splitting of the Si-H bond of the SiGe model compound Si(GeH3)2(OH)-H by the F⁻ anion in water, 3 extra explicit H2O, [etchant] = 1 M, associative pathway | ωB97M-V/C-PCM//B3LYP-D4 (remark: this method missed its lab check; in ωB97M-V/SMD it lies below a neighboring minimum, so is no barrier from that side) | Gibbs free energy of TS3 (2 H transfers) relative to the separated reactants at 25 °C: 76.5 kJ/mol
the aqueous cleavage of the Ge-Ge bond of Ge(GeH3)(OH)2-GeH3 (a cluster model of germanium) by H3PO4, 3 further explicit waters, etchant at 1 mol/L, associative path | ωB97M-V/C-PCM//B3LYP-D4 (remark: this method missed its lab check; in ωB97M-V/SMD it lies below a neighboring minimum, so is no barrier from that side) | Gibbs free energy of TS3 (2 H transfers) relative to the separated reactants at 25 °C: 125.1 kJ/mol
Si(NHSiH3)2(OH)-NHSiH3 + H2O reaction in aqueous solution (H2PO4⁻-assisted Si–N cleavage, silicon nitride cluster model), 3 extra explicit H2O, [etchant] = 1 M, associative pathway | ωB97M-V/SMD//B3LYP-D4 (remark: this method missed its lab check; in ωB97M-V/SMD it lies below a neighboring minimum, so is no barrier from that side) | ΔG(TS3, Si–N cleavage) vs. separated reactants at 25 °C: 35.3 kJ/mol
aqueous cleavage of the Zn-O bond of Zn(OH)(H2O)2-OGa(OH)2(H2O) (a cluster model of an oxide of In, Ga, Zn or Sn, such as IGZO or ITO) by oxalic acid, pathway with the entering group first bound to the metal, at 1 M etchant with 3 more explicit waters | ωB97M-V/C-PCM//B3LYP-D4 (remark: this method missed its lab check; in ωB97M-V/SMD it lies below a neighboring minimum, so is no barrier from that side; a structure keeps a stray imaginary mode; includes the metal's uptake of water; the metal may hold too few waters; forms with a further bridge, which can be much lower, were left out) | Gibbs energy ΔG of transition state 3 (hydrogen transfer step) with respect to infinitely separated reactants at 25 °C: -64.9 kJ/mol
F⁻-induced rupture of the Si–Si bond in the model silicon cluster Si(SiH3)F2-SiH3 in water with NH4⁺ present, 3 extra explicit H2O, [preassociated etchant] = 1 M, associative mechanism | ωB97M-V/C-PCM//B3LYP-D4 (remark: this method missed its lab check; in ωB97M-V/SMD it lies below a neighboring minimum, so is no barrier from that side) | Gibbs free energy of TS3 (2 H transfers) relative to the separated reactants at 25 °C: 40.0 kJ/mol
the aqueous cleavage of the Si-O bond of Si(OSiH3)F2-OSiH3 (a cluster model of SiO2) by acid hydrolysis with H3O⁺, 3 further explicit waters, etchant at 1 mol/L, associative path | ωB97M-V/C-PCM//B3LYP-D4 (remark: this method missed its lab check; probably too high, as the hydronium must stay beside the bond) | Gibbs energy ΔG of transition state 3 (hydrogen transfer step) with respect to infinitely separated reactants at 25 °C: 85.7 kJ/mol | relative Gibbs energy of intermediate 4 (adduct, 25 °C, separated reactants taken as zero): 86.4 kJ/mol | ΔG(INT5, adduct) at 25 °C relative to separated reactants: 83.1 kJ/mol | Gibbs free energy of the fourth transition state (Si-O bond cleavage) relative to the separated reactants at 25 °C: 90.2 kJ/mol | Gibbs energy ΔG of the post-reactive complex relative to the reactants at infinite separation (25 °C): 67.6 kJ/mol
aqueous Si-Sn scission with HF as the etching species (SiF3-SnH3 cluster for SiGeSn), 3 extra explicit H2O, [etchant] = 1 M, associative pathway | ωB97M-V/C-PCM//B3LYP-D4 (remark: this method missed its lab check; no saddle was found, so a constrained structure stands in for it) | ΔG(TS3) vs. separated reactants (Si–O formation, H transfer, 25 °C): 53.7 kJ/mol
reaction of HCl with the hafnium silicate model compound Hf(OH)3-OSi(OH)3 to break the Hf–O bond under aqueous conditions, 3 additional explicit water molecules, 1 M preassociated etchant, incoming ligand binds to the metal first | PBE0-D3(BJ)/SMD//B3LYP-D4 (remark: this method missed its lab check; no saddle was found, so a constrained structure stands in for it; includes the metal's uptake of water; the metal may hold too few waters; forms with a further bridge, which can be much lower, were left out) | ΔG(TS3, Hf–O cleavage) vs. separated reactants at 25 °C: -11.2 kJ/mol